DFT results

formula	space group	theory	result
MgFe₂Cr₃O₈ (magnesium iron chromium oxide)	Cm	r2SCAN+U	hole effective mass along the a axis 20 m_e; hole mass along the b-axis 49 m_e
RbCdAlF₆ (rubidium cadmium aluminum fluoride)	Imma	DFT-r2SCAN	hole mass along the b-axis 1.4 m_e
LaSiTe3	P21/c	r2SCAN+rVV10	effective hole mass along a direction tilted 4° from the normal to the a–b plane 0.51 m_e; hole mass along the b-axis 1.1 m_e; m* of holes at 4° from the a-axis 3.1 m_e
BaCuNpSe₃ (barium copper neptunium selenide)	P2₁/m	r2SCAN+rVV10	m* of holes at 2° from the a-axis 0.46 m_e; effective hole mass along a direction tilted 2° from the normal to the a–b plane 2.5 m_e; hole mass along the b-axis 6.1 m_e